Simulation summary

r2SCAN+rVV10 shifted to the HSE06 gap gives rhombohedral LaCu3Te3 (R-3) a zero-frequency electronic refractive index of 3.32, a high-frequency dielectric constant of 11.0, a refractive index n (λ = 589 nm) of 4.67, a Δn (long-wavelength limit) of 0.126, a Δn(589 nm) of 0.411 and an E_onset (direct absorption, α = 1/μm) of 1.85 eV.
DFT (r2SCAN) gives K2Cu3As4O12 (C2/m) a heat of formation of -1.3 eV/atom.
r2SCAN+U gives orthorhombic FrNiAlF6 (Imma) an EFG V_zz (Fr) of 1.98 ×10²¹ V/m², an asymmetry parameter of the electric field gradient at Fr of 0.85, an EFG V_zz (Ni) of -3.58 ×10²¹ V/m², an asymmetry parameter of the electric field gradient at Ni of 0.02, a magnitude of the Ni quadrupole coupling constant of 14.0 MHz and a Ni NQR frequency ν_NQR (highest line) of 7.00 MHz.
DFT (r2SCAN) gives YbTaRu2 (P4/mmm) a L* of 78, a redness (a*) of 1, a b* coordinate in CIELAB colour space of 3 and a chroma in the CIE L*a*b* colour space of 3.
DFT (r2SCAN) gives orthorhombic SrAg5Ga2 (Immm) a V/N of 20 Å3/atom.
DFT (r2SCAN) gives tetragonal ZrCoNiSi2 (I-4m2) a Si 3p orbital occupancy per atom of 3.1 and a Si 3p-band center vs. E_F (occupied states) of -4.15 eV.
DFT (r2SCAN) gives orthorhombic RbK2CdF5 (Immm) a m_h* along a of 0.66 m_0 and a m_h* (∥ b) of 19 m_0.
r2SCAN+rVV10 predicts that monoclinic Cs3NaAg2Bi2 (Pm) has an n-type DOS effective mass of 0.28 m_0, an effective density of states at the conduction band edge at 300 K of 3.7e+18 cm^-3, an energy separation to the next conduction band of 0.28 eV, an effective mass (holes) of 3.8 m_0, a density of states effective mass of holes of 9.5 m_0 and a N_v at 300 K of 7.4e+20 cm^-3.
DFT (r2SCAN) gives monoclinic Y2B5 (C2/c) a DOS at the Fermi level of 0.19 per eV per atom.
r2SCAN+rVV10 gives monoclinic BaSr2In2As4 (C2/m) an In–As nearest-neighbor distance of 2.66 angstrom, a Sr–As nearest-neighbor distance of 3.19 angstrom and a Ba–As nearest-neighbor distance of 3.28 angstrom.
r2SCAN+U+rVV10 gives tetragonal Tl2MnBr4Cl (P4/mmm) a plasma frequency of 1.65 eV, a Fermi velocity v_F (rms) of 4.55 ×10⁵ m/s, a figure of merit ρ_0λ of 83.5 ×10⁻¹⁶ Ω m², a smallest principal plasma frequency of 1.54 eV, a maximum plasma frequency of 1.85 eV and a ρλ product along the best axis of 71.3 ×10⁻¹⁶ Ω m².
DFT (r2SCAN) predicts that Zr2FeGe2 (P4/mbm) has a Ge 4p orbital occupancy per atom of 3.0 and a Ge 4p-band center vs. E_F (occupied states) of -3.48 eV.
DFT (r2SCAN) gives tetragonal Y2Rh2Au (P4/mbm) a Rh–Rh nearest-neighbor distance of 2.73 angstrom, an Y–Rh nearest-neighbor distance of 2.76 angstrom and a Rh–Au nearest-neighbor distance of 2.84 angstrom.
hybrid DFT (HSE06) gives Y4SiAs2Se (I-4m2) a computed band gap of 0.0 eV.
r2SCAN+U gives monoclinic CaLa2CoO6 (P21/c) an electron effective mass along [010] of 11 m_0, an electron effective mass m_e* along the a direction of 12 m_0 and an electron effective mass perpendicular to the ab plane of 20 m_0.
hybrid DFT (HSE06) predicts that orthorhombic YBiPdSe3 (Cmcm) has a computed minimum vertical gap between the valence and conduction bands of 0.96 eV and a computed E_gap with SO coupling of 0.00 eV.